Simulation summary

## LiRh2Si2 [P4/mbm], electrons
HSE06 with spin–orbit coupling results
highest power factor over relaxation time (600 K): 0.00083 ×10¹⁰ W/(m K² s)
highest power factor over relaxation time (900 K): 0.0028 ×10¹⁰ W/(m K² s)

## MgSO4·5H2O [P-1], holes
r²SCAN with spin–orbit coupling results
remark: The holes are so heavy that they may hop rather than move in bands, which the calculation assumes
highest power factor over relaxation time (300 K): 1.7 ×10¹⁰ W/(m K² s)
highest power factor over relaxation time (600 K): 1.8 ×10¹⁰ W/(m K² s)
highest power factor over relaxation time (900 K): 2.0 ×10¹⁰ W/(m K² s)